transition-state theory on r2SCAN+rVV10 gives an isolated Cu adatom on Mo(211) (remark: this method missed its lab check on barriers; the slab's magnetism may be an artefact; the prefactor is assumed, and may be tenfold off) a rate constant k$_{ex}$(25 °C) per path for exchange with a surface atom of 1.3e-17 s⁻¹, a rate constant k$_{ex}$(100 °C) per path for exchange with a surface atom of 9.7e-12 s⁻¹, a rate constant k$_{ex}$(250 °C) per path for exchange with a surface atom of 4.9e-05 s⁻¹ and a rate constant k$_{ex}$(400 °C) per path for exchange with a surface atom of 0.26 s⁻¹.